Calculated properties

- KNaLaTaO5 in P4/nmm: r2SCAN+rVV10 maximum acousto-optical figure of merit n⁶p²/(ρv³) for longitudinal sound waves 1.62 10⁻¹⁵ s³/kg, Brillouin figure (n⁷p²/ρv)_max 62.2 10⁻⁹ m² s/kg, pressure derivative of the average refractive index (dn/dP) 4.02 10⁻³ per GPa, max. stress optical coefficient (SOC) 3.76 per TPa